Calculated properties

Formula	Symmetry	Case	Functional	Remark	Result	observed
monoclinic LiZnCl3 (lithium zinc chloride)	C2/m	neutral chlorine interstitial, relative to the pure elements, supercell of 30 atoms	DFT (LDA)	doubtful	defect formation enthalpy ΔHf 0.79 eV	-
trigonal Mo3TiSe2Te6	P3m1	-	r2SCAN+rVV10	-	formation enthalpy -0.51 eV/atom	-
BaZrIr	P4/nmm	(100) surface, 11.7 Å film	DFT-HSE06	-	work function 2.69 eV	-
SrSnO3	Imma	Ca substituting for Sr, 1 in 6	TPSSh	-	calculated widest DOS gap near the Fermi level EF 3.017 eV; calculated highest occupied to lowest unoccupied eigenvalue gap 3.017 eV	undoped SrSnO3 (perovskite, Pnma): optical gap 4.06 eV